Simulation summary

- TaWNb2S8 (space group P3m1): PBEsol+SOC near-Fermi-level density of states (DOS, window half-width ≈ 0.4 eV) 0.523 states/eV per atom
- HfZr₃Pd₂ (space group P4mm): hybrid DFT (HSE06) (remark: without LO-TO splitting) highest optical phonon frequency at Γ 224 cm^-1
- BaAuCd₃ (space group I4mm): DFT (r2SCAN) formation energy from the elements -0.43 eV per atom
- MgAgGaSe2S (space group P1): DFT (r2SCAN) harmonic average of the effective mass of holes over crystal directions 0.982 m_e, highest Γ-point phonon frequency of the simulation cell 381.7 cm^-1, ΔE_mix vs. Cm MgAgGaSe₃ and Cm MgAgGaS₃ -4.575 meV per atom
- RbKSn₂Sb₂ (space group P4mm): r2SCAN+D3(BJ) cell volume per atom 38.0 Å³/atom
- ScSH (space group P-6m2): DFT (r2SCAN) formation energy from the elements -1.57 eV per atom
- Mn₂OSe (space group Fdd2): r2SCAN50 calculated direct band gap 5.275 eV, largest single-site spin moment (m_max) 4.302 μ_B
- Cs₂MoF₅ (space group P4/mmm), -1.5% biaxial strain in the (001) plane: HLE17 (remark: not the ground state) total magnetic moment per atom 0.38 Bohr magnetons per atom
- Pb₂Zn₃STe₄ (space group R3m): r2SCAN+rVV10+SOC formation energy from the elements -0.38 eV per atom
- K₃WS₄ (space group I-43m): PET-MAD-S 1.6 (machine-learned potential) elastic stiffness coefficient c11 42.08 GPa, elastic stiffness coefficient c12 3.02 GPa, elastic stiffness coefficient c44 -7.80 GPa
- CaAl₂C₂ (space group P-3m1): DFT (LDA) calculated band gap 0.77 eV
- PdAu₂Sn₄ (space group R-3m), +3% uniaxial strain along [0001]: DFT (r2SCAN) wavenumber of the lowest-lying optical phonon at the Brillouin zone centre (negative if imaginary) 22.82 cm^-1